Q: What does PET-OMat-S (machine-learned potential) give for Sr4RhAu in P4/mmm?
A: The volume is 35.3 Å³/atom.

Q: What does r²SCAN give for a (010) slab of Rb₃LaCl₆ in C2/m (16.0-Å-thick slab)?
A: The surface energy is 0.12 J/m2.

Task: estimate the optPBE-vdW result for a neutral N vacancy (next to 2 Ga and 2 In) in In3Ga2AlN6 in P2 (24-atom cell, from the pure elements) (remark: doubtful: it includes the strain energy of another functional's geometry).
Answer: formation energy 2.19 eV

Task: estimate the rev-vdW-DF2 result for a (110) slab of La₂STe₂ in Cmc2₁ (8.7-Å-thick slab).
Answer: electron affinity 3.96 eV

Q: What does r²SCAN give for the Cu_Pd⁰ defect in NbPdCu₄ in F4̄3m (24-atom supercell, referenced to the pure elements)?
A: The formation energy is 1.20 eV.

Q: What does TM give for GaSi₃C₃N in Pm?
A: The calculated widest gap near the Fermi level is 2.564 eV and the calculated gap between filled and empty levels is 2.564 eV.

Task: estimate the r²SCAN result for Sc2ZrO in P63/mmc.
Answer: density of states within about 0.2 eV of the Fermi level 0.784 states/eV per atom

Q: What does HSE03+SOC give for K substituting for Cs in Cs2TcF6 in P-3m1 (16.7% K)?
A: The density of states within about 0.4 eV of the Fermi level is 0.314 states/eV per atom.